Simulation summary

compound & space group & theory & bulk modulus [GPa] \\
\hline
In4GaAs3Sb2 & Cm & MACE-MPA-0 (machine-learned potential) & 46 \\
La2GeI2 & #12 & r2SCAN+rVV10 & 24 \\
Ag4Al3GaO8 & R-3m & PBEsol & 168 \\
In6SbAs4P & #8 & MACE-MPA-0+D3(BJ) (machine-learned potential) & 57 \\
FeNiHfTiO6 & #146 & CHGNet 0.3.0 (machine-learned potential) & 129 \\
ordered W0.5Mo0.5Pt & #25 & rev-vdW-DF2 & 299 \\
ordered K0.5Li1.5TlI1.5Br1.5 & #8 & PBEsol & 20 \\
RuCoSi2 & #4 & SevenNet-0 (machine-learned potential) & 193 \\